According to r2SCAN, ErCuGe in #186 has a magnetic moment of 0.97 μ_B/atom.
At the HSE06 level, the (110) surface of ZrAgZn2 in #225 (film thickness 6.8 Å) (remark: doubtful: it includes the strain energy of another functional's geometry) shows a surface energy γ of 1.43 J m-2.
According to optB88-vdW, N on the O site (site 1 of 3) in InWO4F in #12 (1 out of 16) has a calculated largest energy gap near the Fermi level of 3.114 eV and a calculated gap between the highest occupied and lowest unoccupied levels of 0.476 eV.
At the r2SCAN level, Mo substituting for Sn in delta-AuSn in P63/mmc (1 in 16) (remark: doubtful) shows an energy of substitution of 2.69 eV.
At the MVS level, CoAl2F9 in #164 shows a D(E) averaged from about 0.4 eV below to about 0.4 eV above EF of 0.283 states/eV per atom, a spin polarisation of the electronic states near the Fermi level of -100 % and a max. atomic spin moment ms of 3.378 Bohr magnetons.
At the r²SCAN+SOC level, Ga on the Al site (next to 5 Al) in BaRhAl6 in #123 (1 out of 24) shows a D(E) averaged from about 0.4 eV below to about 0.4 eV above EF of 0.359 states/eV per atom.
At the BEEF-vdW level, the (100) surface of Rb2ZnAsH in #11 (film thickness 13.4 Å) (remark: doubtful: it includes the strain energy of another functional's geometry) shows a surface energy γ of 0.17 J m-2.
According to PBEsol, TiTaCoRuAl4 in Pmm2 has a mean atomic volume of 15.0 Å^3/atom.
According to HSE03, Zr3Ge2 in #127 has a D(E) averaged from about 0.4 eV below to about 0.4 eV above EF of 0.625 states/eV per atom.
According to HSE06, Cs2TlTiCl6 in #148 (remark: doubtful) has a calculated largest energy gap near the Fermi level of 2.714 eV.
At the r²SCAN+rVV10 level, Sb2Te2Se in Cm (remark: doubtful: it includes the strain energy of another functional's geometry) shows an energy relative to the composition-weighted average of Sb2Te3 and Sb2Se3 in their R-3m forms of 9.661 meV atom⁻¹.
According to r2SCAN, Zn on the Au site (6-fold site) in Au7CuIn2Sb2 in #69 (1 out of 14) (remark: doubtful) has an energy of substitution of 0.43 eV.